DFT results

low-density amorphous structure of InGaZnO$_4$ at 5.53 grams per cubic centimetre, Ga atom (bonded to 5 O at 1.85 to 2.05 Å), quenched structure 1, no defects by LAK on r2SCAN geometries (remark: such values missed their lab check; a learned potential made the glass) -> ⁷¹Ga quadrupole coupling C_Q (eQV_zz/h) -18.6 MHz